hydroxylated (-111) surface of monoclinic HfO<sub>2</sub> with 2.3 terminal and 2.3 bridging OH groups per nm², surface Hf atom (bonded to 6 O, and to N of the adsorbate; 1.5 Å below the adsorbate-free surface's top heavy atom) beside intact adsorbed HNEt2, coverage 0.76 per nm²
functional: PBEsol ΔSCF on r2SCAN+rVV10 geometries
remark: its lab check passed, but had no case like this; its calibration, in a metal, may not carry over; less sure for a transition metal in a compound
binding energy E<sub>b</sub> of the hafnium 4f7/2 level with respect to the vacuum level of the surface without adsorbates (calibrated to one measured line): 21.12 eV